Task: estimate the DFT (LDA) result for anatase TiO2 with 1 Al for Ti and 1 Cl for O in 8 formula units (lowest arrangement found, stress-free, space group P1, the ideal anatase cell's axes a ≤ b) (remark: the same calculation in r2SCAN+rVV10 missed its lab check; the cell is polar, so this may be a frozen ferroelectric's response).
Answer: soft-mode share of the ionic permittivity along c 0.16

Task: estimate the DFT (LDA) result for anatase TiO2 with 1 Er for Ti and 1 interstitial H in 8 formula units (lowest arrangement found, stress-free, space group P1, the ideal anatase cell's axes a ≤ b) (remark: the same calculation in r2SCAN+rVV10 missed its lab check; functionals disagree on whether it's polar; the cell is polar, so this may be a frozen ferroelectric's response).
Answer: soft-mode share of the ionic permittivity along c 0.24